Computed values

Calculations on the reaction HCl* → Cl* + H* on Rh(111) precovered with 4.0 Cl per nm² (1.01 nm² cell) with harmonic transition-state theory on r²SCAN+rVV10//rev-vdW-DF2 (remark: the same calculation in rev-vdW-DF2 missed its lab check on clean surfaces' barriers; the saddle is mainly another motion than the bond's breaking; the slab's lower magnetic state isn't used) yield a log10 of the reverse rate constant in s⁻¹ at 300 °C, per site at unit coverages of 4.1. Calculations on the reaction BC* → B* + C* on Si-terminated CoSi2(111) with harmonic transition-state theory on RPBE//rev-vdW-DF2 (remark: the surface itself rearranges) yield a log10 of the reverse rate constant in s⁻¹ at 300 °C, per site at unit coverages of 8.6. Calculations on the reaction Ti(cyclo[CCHCHCHCH])* → Ti* + cyclo[CCHCHCHCH]* on Si-terminated C54-TiSi2(111) with harmonic transition-state theory on optB88-vdW//rev-vdW-DF2 (remark: the same calculation in rev-vdW-DF2 missed its lab check on barriers; the surface itself rearranges) yield a log10 of the reverse rate constant in s⁻¹ at 300 °C, per site at unit coverages of 7.1. With harmonic transition-state theory on RPBE//rev-vdW-DF2, we obtain for SiH₂I(a) → SiH₂(a) + I(a) on the Mo(111) facet (remark: no saddle, as the path falls straight to the products; a reactant or product has no intact minimum) a log10 of the reverse rate constant in s⁻¹ at 300 °C, per site at unit coverages of 0.6. With harmonic transition-state theory on RPBE//rev-vdW-DF2, we obtain for the elementary step cyclo[CH₂CH₂CH₂CH₂CH₂]* → cyclo[CH₂CH₂CH₂CH₂CH]* + H* on the W(110) surface a log10 of the reverse rate constant in s⁻¹ at 300 °C, per site at unit coverages of 4.5 and a log10 γ at 300 °C, γ = reaction probability per gas-surface collision of -11.9. Calculations on the reaction MoOI* → MoO* + I* on Si-terminated hexagonal MoSi2(10-11) with harmonic transition-state theory on optB88-vdW//rev-vdW-DF2 (remark: the same calculation in rev-vdW-DF2 missed its lab check on barriers; the surface itself rearranges) yield a log10 of the reverse rate constant in s⁻¹ at 300 °C, per site at unit coverages of 7.7. With harmonic transition-state theory on rev-vdW-DF2, we obtain for the decomposition of surface-bound SiHCH₃ to surface-bound CH₃ and SiH on silicon-terminated TaSi₂(101̄2) (remark: this method missed its lab check on barriers) a log10 of the reverse rate constant in s⁻¹ at 300 °C, per site at unit coverages of 2.6. With harmonic transition-state theory on RPBE//rev-vdW-DF2, we obtain for dissociation of adsorbed NbF₅ into NbF₄* and F* on Si-terminated NbSi₂(101̄2) a log10 of the reverse rate constant in s⁻¹ at 300 °C, per site at unit coverages of 2.3 and a log10 γ at 300 °C, γ = reaction probability per gas-surface collision of -10.9. Calculations on SiHOC(CH₃)(CHC(CH₃)(O))(a) → SiOC(CH₃)(CHC(CH₃)(O))(a) + H(a) on ruthenium(101̄5) with harmonic transition-state theory on optB88-vdW//rev-vdW-DF2 (remark: the same calculation in rev-vdW-DF2 missed its lab check on barriers) yield a log10 of the reverse rate constant in s⁻¹ at 300 °C, per site at unit coverages of 5.7. Calculations on Al(CH₃)₃F* → Al(CH₃)₂F* + CH₃* on Al/Ir-terminated IrAl(110) with harmonic transition-state theory on r²SCAN+rVV10//rev-vdW-DF2 (remark: the same calculation in rev-vdW-DF2 missed its lab check on barriers; no saddle was found on the path) yield a log10 of the reverse rate constant in s⁻¹ at 300 °C, per site at unit coverages of 8.0. Calculations on the surface reaction AlClI₂_ads → AlClI_ads + I_ads on CoAl(110), Al/Co termination with harmonic transition-state theory on r²SCAN+rVV10//rev-vdW-DF2 (remark: the same calculation in rev-vdW-DF2 missed its lab check on barriers; a bond is so stretched that an adsorbate may be little more than its pieces; the slab's lower magnetic state isn't used) yield a log10 of the reverse rate constant in s⁻¹ at 300 °C, per site at unit coverages of 5.4. With harmonic transition-state theory on RPBE//rev-vdW-DF2, we obtain for the reaction H2* + Br* → HBr* + H* on N-terminated ε-TaN(10-11) (remark: the barrier may be too low, as DFT didn't follow the whole path; a reactant or product has no intact minimum) a log10 of the reverse rate constant in s⁻¹ at 300 °C, per site at unit coverages of 2.8. Calculations on cyclo[C(CH₂CH₃)(SiI₂)CHCHCHCH]* decomposition to adsorbed ethylcyclopentadienyl and SiI₂* over Ni/Si-terminated NiSi(111) with harmonic transition-state theory on r²SCAN+rVV10//rev-vdW-DF2 (remark: the same calculation in rev-vdW-DF2 missed its lab check on barriers; the surface itself rearranges; a bond is so stretched that an adsorbate may be little more than its pieces) yield a log10 of the reverse rate constant in s⁻¹ at 300 °C, per site at unit coverages of -1.2. Calculations on the reaction Pt(MeCp)(CH3)3* → Pt(cyclo[C(CH2)CHCHCHCH])(CH3)3* + H* on Si-terminated PtSi(011) (axes b < a < c) with harmonic transition-state theory on RPBE//rev-vdW-DF2 (remark: a pose with a barely broken bond is lower) yield a log10 of the reverse rate constant in s⁻¹ at 300 °C, per site at unit coverages of 0.4. With harmonic transition-state theory on r²SCAN+rVV10//rev-vdW-DF2, we obtain for the reaction AlH₃Cl* + RuCl₃* → RuHCl₃* + AlH₂Cl* on the Al-terminated RuAl(100) surface (remark: the same calculation in rev-vdW-DF2 missed its lab check on barriers; the barrier may be far too high, as the path may not begin at the reactant's lowest pose; no saddle was found on the path) a log10 of the reverse rate constant in s⁻¹ at 300 °C, per site at unit coverages of 2.7. Calculations on BH₂I(a) → BH₂(a) + I(a) on the Cu(111) facet with harmonic transition-state theory on rev-vdW-DF2 (remark: this method missed its lab check on barriers; no saddle, as the path falls straight to the products; a reactant or product has no intact minimum) yield a log10 of the reverse rate constant in s⁻¹ at 300 °C, per site at unit coverages of 8.2.